First-principles data

Ga2Al4AsSb5 in Pmm2 by r2SCAN meta-GGA -> calculated VBM–CBM gap 0.88 eV
Yb2O2S in P-3m1 by HSE06 hybrid DFT (remark: doubtful: two programs disagree under PBEsol; 4f levels left out) -> calculated VBM–CBM gap 4.16 eV